RbSbO2 (C2/c) by G0W0@r²SCAN (with r²SCAN's spin-orbit coupling added) → calculated spin-orbit-corrected G0W0 minimum direct gap 4.16 eV, calculated minimum direct gap minus fundamental gap from G0W0 with spin-orbit coupling 0.00 eV
Rb3CuO2 (P4_12_12) by r²SCAN+rVV10 → E_f -1.17 eV atom⁻¹
Ti2W7N10 (Pm), neutral N vacancy, N-rich by r²SCAN → defect formation enthalpy ΔH_f 2.13 eV
Zn3Ge5Re4O6N10 (R3m) by r²SCAN → volume 10.5 Å3/atom
Cu3ScO6 (Ia-3) by r²SCAN+U → rigidity modulus 28 GPa, Young's modulus 70 GPa
BaAgAsS3 (P2_1/c) by r²SCAN+rVV10 → volume 24.5 Å3/atom
zinc-blende AlAs (F-43m) by r²SCAN → net spin moment 0.00 μB/atom
AgF (P6_3/mmc), (10-11) face by r²SCAN → specific surface energy 0.46 J/m²
(HCl)(PF5)7 (Amm2) by r²SCAN+rVV10 → volume 13.5 Å3/atom
Dy2O3 (R-3m) by r²SCAN (remark: 4f levels left out) → calculated band gap E_g 4.19 eV [measured: Dy2O3 (Ia-3): band gap = 5.0 eV]
N3S3F3 (R-3) by r²SCAN+rVV10 → bulk elastic modulus 14 GPa
Th3NpO8 (I-43m) by HSE06 → calculated band gap E_g 3.51 eV
Ca11AgCo8Ge12O48 (C2) by r²SCAN+U → rigidity modulus 67 GPa, Young's modulus 172 GPa
orthopyroxene MnGeO3 by r²SCAN+U → net spin moment 0.00 μB/atom
Ti32CuC12N16 (R32), spin-unpolarized by r²SCAN → volume 10.4 Å3/atom
PdPtCdBi (Cmcm), (151) face by r²SCAN → WF 4.45 eV